Q: What does collision-limit rate theory on ωB97M-V//ωB97X-D3(BJ) give for the reaction of CoCl₂ with H₂O₂ to form Co(OOH)Cl and HCl in the gas phase (remark: this method missed its lab check on rates; no saddle was found, and the real rate may be far lower)?
A: The base-10 logarithm of an upper bound on the probability of reaction per collision (100 °C, high-pressure limit) is -6.6, the base-10 logarithm of an upper bound on the probability of reaction per collision (200 °C, high-pressure limit) is -5.1, the base-10 logarithm of an upper bound on the probability of reaction per collision (300 °C, high-pressure limit) is -4.1 and the base-10 logarithm of an upper bound on the probability of reaction per collision (400 °C, high-pressure limit) is -3.4.

Task: estimate the collision-limit rate theory on ωB97M-V//ωB97X-D3(BJ) result for the reaction of W(CH₃O)₃Cl₂ with CH₃OH to form W(CH₃O)₄Cl and HCl in the gas phase (remark: this method missed its lab check on rates; no saddle was found, and the real rate may be far lower; a second search found a slower path, over a saddle; strong spin-orbit coupling is left out).
Answer: base-10 logarithm of an upper bound on the probability of reaction per collision (100 °C, high-pressure limit) -3.2, base-10 logarithm of an upper bound on the probability of reaction per collision (200 °C, high-pressure limit) -2.8, base-10 logarithm of an upper bound on the probability of reaction per collision (300 °C, high-pressure limit) -2.5 and base-10 logarithm of an upper bound on the probability of reaction per collision (400 °C, high-pressure limit) -2.4

Task: estimate the ωB97M-V//ωB97X-D3(BJ) result for the metathesis reaction Ga(C₂H₅)₃ + Al(CH₃)₃ → Ga(C₂H₅)₂(CH₃) + Al(C₂H₅)(CH₃)₂ in the gas phase (remark: not checked against measurements; no saddle was found, and the real rate may be far lower).
Answer: base-10 logarithm of an upper bound on the probability of reaction per collision (100 °C, high-pressure limit) -0.1 and base-10 logarithm of an upper bound on the probability of reaction per collision (200 °C, high-pressure limit) -0.1

Task: estimate the collision-limit rate theory on ωB97M-V//ωB97X-D3(BJ) result for the gas-phase protolysis Ir(acac)(CO)2 + CH3CH(CH3)OH → Ir(CH3CH(CH3)O)(CO)2 + Hacac (Hacac: acetylacetone (enol), acac: acetylacetonate) (remark: this method missed its lab check on rates; no saddle was found, and the real rate may be far lower).
Answer: base-10 logarithm of an upper bound on the probability of reaction per collision (100 °C, high-pressure limit) -18.4, base-10 logarithm of an upper bound on the probability of reaction per collision (200 °C, high-pressure limit) -14.2, base-10 logarithm of an upper bound on the probability of reaction per collision (300 °C, high-pressure limit) -11.5 and base-10 logarithm of an upper bound on the probability of reaction per collision (400 °C, high-pressure limit) -9.6